Compound  System  Method  Remark  E(0/-1) − E_v, m-HfO2 [eV]
vacant O site near the interface of (001)-oriented monoclinic HfO2 on amorphous SiO2  z = 0.8 Å into m-HfO2, with z = 0 at interface 2  TASK  one site in one model; the same calculation in HSE06 missed its lab check  5.03